DFT results

| Crystal | System | Theory | Remark | ΔBE(Zn 2p3/2) vs. the substrate peak [eV] |
|---|---|---|---|---|
| wurtzite (B4) ZnO with a bare (10-10) surface | surface Zn atom (bonded to 2 O, and to 2 F of the adsorbate; level with the adsorbate-free surface's top heavy atom) beside the adsorbed product of the step WF5* → WF4* + F* (earlier: WF6 dissociates at its bond to F), adsorbed at a surface density of 0.75 × 10¹⁴ per cm² | HSE06 ΔSCF on r2SCAN+rVV10 geometries | its lab check passed, but had no case like this; the product may have lower forms | 0.94 |